r²SCAN+rVV10 gives an N atom (in C8H18MoN2; bonded to C and Mo; one of 2 alike) of the adsorbed product of the step O-H* + O-Mo(NtBu)2(NMe2)* → (O)2Mo(NtBu)2* + HNMe2 (earlier: Mo(NtBu)2(NMe2)2 binds at O-H and loses NMe2 as HNMe2) on am-SiO₂ with a surface OH concentration of 4.1 per nm² (at a coverage of 0.69/nm²) (remark: one small patch, and a learned potential made the glass; the surface is metastable, as it has a lower form; the product may have lower forms) a bonded N–C distance of 1.45 Å, a bonded N–Mo distance of 1.74 Å and a z coordinate relative to the highest non-hydrogen atom of the slab without adsorbate of -0.5 Å.
PBEsol at r²SCAN's lattice gives Nᵢ in 4H-SiC (polytype 4H, defect charge -1, local symmetry C1) a N–C bond length at the defect of 1.427 Å.
r²SCAN+rVV10 predicts that an N atom (in C10H24N3W; bonded to C and W, and to Ru of the surface; one of 2 alike) of reacted W(NtBu)2(NMe2)2 (split into C10H24N3W (on Ru) and C2H6N (on Ru)) on bare (0001)-oriented ruthenium surface (at a coverage of 0.63/nm²) (remark: other products may be lower) has a bonded N–C distance of 1.47 Å, a bonded N–W distance of 1.87 Å, a N–Ru bond length to the surface of 2.09 Å and a z coordinate relative to the highest non-hydrogen atom of the slab without adsorbate of 2.2 Å.
r²SCAN+rVV10 predicts that an N atom (in C6H19AlN3; bonded to 2 C and Al, and to Al of the surface) of reacted Al(NMe2)3 (turned into C6H19AlN3 (with H from the slab, on Al and O)) on am-Al₂O₃ with a surface OH concentration of 7.2 per nm² (at a coverage of 0.90/nm²) (remark: one small patch, and a learned potential made the glass; the surface is metastable, as it has a lower form; other products may be lower) has a bonded N–C distance of 1.47 Å, a bonded N–Al distance of 1.90 Å, a N–Al bond length to the surface of 2.10 Å and a z coordinate relative to the highest non-hydrogen atom of the slab without adsorbate of 0.1 Å.
r²SCAN+rVV10 predicts that an N atom (bonded to 2 C and Zr; one of 2 alike) of intact adsorbed ZrCp(NMe2)3 on am-HfO₂ with a surface OH concentration of 6.7 per nm² (at a coverage of 0.84/nm²) (remark: one small patch, and a learned potential made the glass; a bond of the surface opens) has a bonded N–C distance of 1.45 Å, a bonded N–Zr distance of 2.11 Å and a z coordinate relative to the highest non-hydrogen atom of the slab without adsorbate of 3.8 Å.
r²SCAN+rVV10 gives an N atom (bonded to 2 C and Hf, and to Si of the surface; one of 3 alike) of intact adsorbed HfCp(NMe2)3 on (111)-oriented CoSi₂ with a bare surface ending in the atomic planes Si, Co, Si (at a coverage of 0.91/nm²) a bonded N–C distance of 1.48 Å, a bonded N–Hf distance of 2.33 Å, a N–Si bond length to the surface of 1.89 Å and a z coordinate relative to the highest non-hydrogen atom of the slab without adsorbate of 2.0 Å.
r²SCAN+rVV10 gives an N atom (bonded to 2 C and Si) of intact adsorbed SiH2(NMe2)2 on bare NiAl(110) (coverage 1.08 per nm²) a bonded N–C distance of 1.45 Å, a bonded N–Si distance of 1.72 Å and a z coordinate relative to the highest non-hydrogen atom of the slab without adsorbate of 3.0 Å.
r²SCAN+rVV10 gives an N atom (in C3H8N; bonded to 2 C, and to Si of the surface) of the adsorbed product of the step Hf(NEtMe)4 → Hf(NEtMe)3* + NEtMe* on bare β-Si3N4(0001) (coverage 0.67 per nm²) (remark: the surface is metastable, as it has a lower form; the product may have lower forms) a bonded N–C distance of 1.45 Å, a N–Si bond length to the surface of 1.73 Å and a z coordinate relative to the highest non-hydrogen atom of the slab without adsorbate of 1.3 Å.
r²SCAN+rVV10 gives an N atom (in C6H18N3Ti; bonded to 2 C and Ti; one of 2 alike) of the adsorbed product of the step Ti(NMe2)4 → Ti(NMe2)3* + NMe2* on p(2×1)-O/Mo(110) (0.5 ML, threefold hollow) (at a coverage of 0.89/nm²) (remark: the product may have lower forms) a bonded N–C distance of 1.45 Å, a bonded N–Ti distance of 1.92 Å and a z coordinate relative to the highest non-hydrogen atom of the slab without adsorbate of 2.9 Å.
r²SCAN+rVV10 predicts that an N atom (in C2H6N; bonded to 2 C, and to Si of the surface) of reacted Sn(NMe2)4 (split into C6H18N3Sn (on Si) and C2H6N (on Si)) on bare Si(100) in the p(2×2) buckled-dimer reconstruction (at a coverage of 0.85/nm²) (remark: other products may be lower) has a bonded N–C distance of 1.45 Å, a N–Si bond length to the surface of 1.74 Å and a z coordinate relative to the highest non-hydrogen atom of the slab without adsorbate of 1.3 Å.
r²SCAN+rVV10 gives an N atom (bonded to 2 C and Si) of intact adsorbed SiH(NMe2)3 on InGaZnO₄ (amorphous, bare surface) (at a coverage of 0.86/nm²) (remark: one small patch, and a learned potential made the glass; at best metastable, as a reacted form is lower; a bond of the surface opens) a bonded N–C distance of 1.45 Å, a bonded N–Si distance of 1.73 Å and a z coordinate relative to the highest non-hydrogen atom of the slab without adsorbate of 2.0 Å.
r²SCAN+rVV10 gives an N atom (bonded to 3 C, and to Rh of the surface) of intact adsorbed NMe3 on bare Rh(111) (coverage 1.01 per nm²) a bonded N–C distance of 1.48 Å, a N–Rh bond length to the surface of 2.20 Å and a z coordinate relative to the highest non-hydrogen atom of the slab without adsorbate of 2.4 Å.
r²SCAN+rVV10 predicts that an N atom (bonded to 2 C and Sn, and to Ir of the surface; one of 2 alike) of intact adsorbed Sn(NMe2)4 on bare (111)-oriented iridium surface (at a coverage of 0.98/nm²) (remark: partly dissociated, with a bond stretched by over 18%; at best metastable, as a reacted form is lower) has a bonded N–C distance of 1.46 Å, a bonded N–Sn distance of 2.40 Å, a N–Ir bond length to the surface of 2.11 Å and a z coordinate relative to the highest non-hydrogen atom of the slab without adsorbate of 2.2 Å.
r²SCAN+rVV10 predicts that an N atom (in C2H6N; bonded to 2 C, and to Ti of the surface) of reacted Ta(NMe2)5 (split into C8H24N4Ta (on Si and Ti) and C2H6N (on Ti)) on clean C54-TiSi₂(001) (at a coverage of 0.64/nm²) (remark: the thin slab distorts; the surface is metastable, as it has a lower form; other products may be lower) has a bonded N–C distance of 1.45 Å, a N–Ti bond length to the surface of 1.99 Å and a z coordinate relative to the highest non-hydrogen atom of the slab without adsorbate of 2.1 Å.
r²SCAN+rVV10 gives an N atom (in C9H24HfN3; bonded to 2 C and Hf, and to Zr of the surface; one of 2 alike) of the adsorbed product of the step O-H* + Hf(NEtMe)4 → O-Hf(NEtMe)3* + HNEtMe on hydroxylated m-ZrO₂(-111) slab with 4.5 bridge-bonded OH per nm² of surface (at a coverage of 0.75/nm²) (remark: the product may have lower forms) a bonded N–C distance of 1.47 Å, a bonded N–Hf distance of 2.16 Å, a N–Zr bond length to the surface of 2.52 Å and a z coordinate relative to the highest non-hydrogen atom of the slab without adsorbate of 1.0 Å.
r²SCAN+rVV10 predicts that an N atom (bonded to 2 C and W; one of 2 alike) of gaseous bis(tert-butylimido)bis(dimethylamido)tungsten (W(NtBu)2(NMe2)2) (isolated-molecule calculation) has a bonded N–C distance of 1.45 Å and a bonded N–W distance of 1.97 Å.
r²SCAN+rVV10 gives an N atom (in C2H6N; bonded to 2 C, and to Mg of the surface) of the adsorbed product of the step SiMe3(NMe2) → SiMe3* + NMe2* on bare MgO(100) (coverage 0.71 per nm²) (remark: the product may have lower forms) a bonded N–C distance of 1.44 Å, a N–Mg bond length to the surface of 2.08 Å and a z coordinate relative to the highest non-hydrogen atom of the slab without adsorbate of 2.3 Å.
r²SCAN+rVV10 predicts that an N atom (in C8H24N4Ta; bonded to 2 C and Ta, and to Ru of the surface; one of 2 alike) of reacted Ta(NMe2)5 (split into C8H24N4Ta (on Al and Ru), C2H5N (on Al and Ru) and H (on Ru)) on clean (110) surface of RuAl (at a coverage of 1.00/nm²) (remark: other products may be lower) has a bonded N–C distance of 1.46 Å, a bonded N–Ta distance of 2.17 Å, a N–Ru bond length to the surface of 2.20 Å and a z coordinate relative to the highest non-hydrogen atom of the slab without adsorbate of 2.5 Å.
r²SCAN+rVV10 predicts that an N atom (bonded to 2 C and P; one of 3 alike) of gaseous tris(dimethylamino)phosphine (P(NMe2)3) (isolated-molecule calculation) has a bonded N–C distance of 1.45 Å and a bonded N–P distance of 1.70 Å.